Computed values

Calculations on Cu₂Nb in I4/mmm with HSE06 yield a ΘD (elastic) of 331.1 K.

With PBEsol, we obtain for ScAgMgTe₃ in Cm a ΘD (elastic) of 130.1 K.

Calculations on ZnCdMg₂Se₄ in R3m with PBEsol yield a ΘD (elastic) of 222.4 K.

Calculations on Cd₃SrC₄N₈ in R3̄m with PET-OMAD-S (machine-learned potential) yield a ΘD (elastic) of 321.8 K.

With PBEsol, we obtain for GaInZn₄Y₆ in C2/m a ΘD (elastic) of 291.0 K.

Calculations on Sc₄SiSeS₂ in P2/m with PBEsol yield a ΘD (elastic) of 485.9 K.

Calculations on TiSrLi₂O₄ in I4̄2m with BEEF-vdW yield a ΘD (elastic) of 456.4 K.

With PBEsol, we obtain for Mg4S2SeTe in Cm a ΘD (elastic) of 250.0 K.

Calculations on Pt₂CdMgO₆ in R3 with PBEsol yield a ΘD (elastic) of 420.4 K.

Calculations on NaCP in Cc with PET-OMat-S (machine-learned potential) yield a ΘD (elastic) of 184.7 K.

Calculations on Pb₂CdSe₃ in P3̄m1 with PBEsol yield a ΘD (elastic) of 192.2 K.

Calculations on ZnCd₃S₃Te in R3m with PBEsol yield a ΘD (elastic) of 218.3 K.

With PBEsol, we obtain for MoTaGe₂Si₂ in Amm2 a ΘD (elastic) of 547.6 K.

With PBEsol, we obtain for MgGeN2 in R-3m a ΘD (elastic) of 818.9 K.

Calculations on VSiW in I4mm with PBEsol yield a ΘD (elastic) of 428.2 K.

Calculations on Al₂PtRu in P4/mmm with HSE06 yield a ΘD (elastic) of 482.4 K.

With BLYP+D3(BJ)-ATM, we obtain for Li2ZnSiTe4 in I-42m a ΘD (elastic) of 191.8 K.

With PBEsol, we obtain for Ga₂BSb₃ in P3m1 a ΘD (elastic) of 290.1 K.

Calculations on PbSi₇ in Cmm2 with PBEsol yield a ΘD (elastic) of 354.7 K.

Calculations on PtIr in R3̄m with r2SCAN yield a ΘD (elastic) of 339.7 K.

Calculations on Sr₃STe₂ in I4/mmm with PBEsol yield a ΘD (elastic) of 237.2 K.

With MACE-MPA-0 (machine-learned potential), we obtain for KRbLaYTe2S2 in P2/m a ΘD (elastic) of 214.2 K.

With PBEsol, we obtain for InRbCs₂F₄ in P2/m a ΘD (elastic) of 173.4 K.

With PBEsol, we obtain for KSr2AsO in P4/mmm a ΘD (elastic) of 325.4 K.